Task: estimate the rev-vdW-DF2//r2SCAN+rVV10 result for the etch step (*O)3Si(OH) + HF(g) + NH3(g) → (*O)2SiF(OH) + *OH + NH3(g) (HF breaking the Si-O back bond, with NH3 as the proton's relay) on α-cristobalite SiO2(101) with 4.9 single silanols per nm² (1.63 nm² cell) (remark: not checked against measurements; a proton is already shared or passed in the adsorbed state; other bonds change too).
Answer: initial-state coadsorption energy E_coads for both molecules (negative values indicate binding) -1.81 eV